We ran rev-vdW-DF2 on the band of the O-H stretch of weakly hydrogen-bonded OH bonded to Si (the lower in wavenumber of 2 such; one mode per cell) at the reacting site after the step O-Ru(C5H5)* + H2O + H2O → O-Ru(OH)* + CpH + H2O (earlier: RuCp2 binds at O-H and loses Cp as CpH) on α-cristobalite SiO2(101) with 4.9 single silanols per nm² (1.6 nm² cell) (remark: not checked against measurements; the product may have lower forms) and found that its integrated IR absorption intensity per cell, polarised along the surface normal is 0.3 km/mol.
When the band of the Mo-N stretch of N bonded to C and Mo (mixed with the C-N stretch of N bonded to C and Mo; bend of NH bonded to Mo and Si; one mode per cell) at the reacting site after the step N-H* + Mo(NtBu)2(NMe2)2 → N-Mo(NtBu)2(NMe2)* + HNMe2 on β-Si3N4(0001) with 6.0 NH2 and 6.0 NH per nm² (1.5 nm² cell) is calculated with DFT-PBEsol (remark: not checked against measurements; the product may have lower forms; rough, from few k-points), the IR intensity per cell summed over both in-plane directions is 170 km/mol.